{"formula": "tetragonal ReMnAl₂Sn₂", "sg": "P4̄m2", "xc": "DFT (PBE)", "magnetic moment per atom [Bohr magnetons per atom]": 0.45}
{"formula": "monoclinic MnSeTe", "sg": "P2₁/c", "case": "uniaxial strain ∥ [001]: +2.4%", "xc": "LAK", "magnetic moment per atom [Bohr magnetons per atom]": 0.26}